| compound | space group | system | method | effective mass of electrons [m₀] |
|---|---|---|---|---|
| MgCd2Zn3O6 | Cm | +2.4% (100) biaxial strain | LDA | 0.11 |
| Ga2Al2PAs3 | Cm | - | PBE | 0.08 |
| SiSe2 | P6222 | - | GLLB-SC | 0.21 |
| ordered PbS0.5Se0.5 | - | 2D sheet, +2% in-plane biaxial strain | LDA (VWN) | 0.16 |